Calculated properties

hexagonal close-packed Zn, started as hcp; DFT (LDA); product of resistivity and electron mean free path in the ab plane: 10.08 10⁻¹⁶ Ω m²; out-of-plane (c-axis) ρλ product: 7.697 10⁻¹⁶ Ω m²
RhPtCu₄ in P4/mmm; DFT (PBEsol); product of resistivity and electron mean free path in the ab plane: 6.364 10⁻¹⁶ Ω m²; out-of-plane (c-axis) ρλ product: 14.40 10⁻¹⁶ Ω m²; Hill-averaged Poisson ratio: 0.354; longitudinal acoustic velocity (polycrystalline average): 4.850 km s⁻¹; aggregate shear-wave velocity V_S: 2.307 km s⁻¹; Θ_D (elastic): 333.9 K
Au3Cu in P4/mmm; DFT (r2SCAN); product of resistivity and electron mean free path in the ab plane: 8.163 10⁻¹⁶ Ω m²; out-of-plane (c-axis) ρλ product: 9.157 10⁻¹⁶ Ω m²
TaIrRhIn in I4̄m2; DFT (PBEsol); product of resistivity and electron mean free path in the ab plane: 47.65 10⁻¹⁶ Ω m²; out-of-plane (c-axis) ρλ product: 15.45 10⁻¹⁶ Ω m²; Hill-averaged Poisson ratio: 0.331; longitudinal acoustic velocity (polycrystalline average): 4.858 km s⁻¹; aggregate shear-wave velocity V_S: 2.441 km s⁻¹; Θ_D (elastic): 324.5 K